DFT results

Ni in Fm-3m, (111) slab, 4.0 Å thick film; r2SCAN meta-GGA (remark: doubtful: it includes the strain energy of another functional's geometry); E_surf: 2.11 J/m2; vs measured: Ni (Fm-3m): mean surface energy = 2.3 J/m²
w-BN in P63mc, (10-10) slab, 6.6 Å thick film; GGA-PBE; EA: 1.23 eV; vs measured: BN (cubic, F-43m): electron affinity = -0.3 eV
Be3STe2 in Cc, lithium substituting for beryllium (site 3 of 3), 1/18 substitution; GGA-PBEsol; ΔE_sub: 0.32 eV
TaTi in Cmmm, (010) slab, 11.5 Å thick film; GGA-PBEsol; average nearest-neighbor distance: 2.722 angstrom; film thickness measured between the outermost atomic centers: 9.055 angstrom; shortest interatomic distance: 2.701 angstrom
Si2TiZr in Pmc21; GGA-PBE; unit cell dimension a: 3.728 angstrom; b lattice parameter: 5.182 angstrom; cell length c: 6.813 angstrom
BiSb3SeTe5 in Cm, (010) slab, 4.3 Å thick film; HSE06@PBE; calculated bandgap energy: 2.13 eV
YGa3Sc6N10 in Pm; DFT-LDA (remark: doubtful: it includes the strain energy of another functional's geometry); excess enthalpy over a mechanical mixture of C2/m Y2Sc3N5 and C2/m Ga2Sc3N5: 31.29 meV/atom
InN2Sc in C2/m, (010) slab, 8.0 Å thick film; WC (remark: doubtful: it includes the strain energy of another functional's geometry); E_surf: 2.35 J/m2
S5SeW3, atomically thin sheet; Stillinger-Weber (force field); highest Γ-point phonon frequency of the simulation cell: 483.4 cm-1
CGeSn2 in R3m, (11-20) slab, 5.8 Å thick film; GGA-PBE; EA: 4.13 eV
Al2GaSb3 in P3m1, (11-20) slab, 6.6 Å thick film; GGA-PBE; EA: 4.73 eV
Cd2IP in P3m1, (11-20) slab, 10.9 Å thick film; revTPSS (remark: doubtful: it includes the strain energy of another functional's geometry); E_surf: 0.19 J/m2